DFT results

compound; system; method; remark; shortest bond from adsorbate Ru to surface Zn [Å]; largest change in Ru-C bond length on adsorption [Å]
Ru(EtCp)2 adsorbed on fluorinated wurtzite ZnO(10-10), with 11.9 F per nm²; coverage 0.50 per nm², intact; r²SCAN+rVV10; "the surface is metastable, as it has a lower form; a bond of the surface opens"; 2.56; 0.056